transition-state theory on HSE06-D3(BJ)//r2SCAN+rVV10 run on OH-terminated amorphous HfO2 (6.7 OH nm⁻²), reaction [C6H6N]* + Hf(NO3)4 → NO3* + [C6H6N]Hf(NO3)3 at a full inhibitor layer of aniline (bound by aniline + OH* → C6H6N* + H2O; 4.2 per nm²), 1.19 nm² supercell, gas pressure 10 Pa (remark: not checked against measurements; from a constrained structure, not a true saddle; one patch of a glass that a learned potential made; the true top may be higher; with estimated vibrations) finished: log10 of the rate constant from the adsorbed state in s⁻¹ at 250 °C = -6.4, log k_b (base 10, backward reaction, s⁻¹) at 250 °C = -6.0, log10 of the probability of reaction per gas-surface collision at 250 °C = -20.1